First-principles data

Cs2Hg3I8 (#8), geometry from r2SCAN plus rVV10 nonlocal correlation by HSE06 -> theoretical VBM–CBM gap 2.6 eV
rock-salt YbS (Fm-3m) by revTPSS (remark: without LO-TO splitting) -> highest optical phonon frequency at Γ 245 cm-1 [experimental value: zone-centre TO phonon = 195 cm⁻¹ (300 K)]